Calculated properties

compound; case; method; remark; ground-state multiplicity
gaseous CrCpF⁻; anion of: (cyclopentadienyl)fluorochromium; ωB97M-V//ωB97X-D3(BJ); -; 6
gaseous Rh(CH3O)3F3; -; ωB97M-V//ωB97X-D3(BJ); -; 4
gaseous Co(SiHCl2)Cl; -; ωB97M-V//ωB97X-D3(BJ); a ground state's spin is unsure; 4
gaseous NiI2; -; ωB97M-V//ωB97X-D3(BJ); -; 3
gaseous Ru(SiF3)F4; -; ωB97M-V//ωB97X-D3(BJ); a species has a lower, rearranged form; 4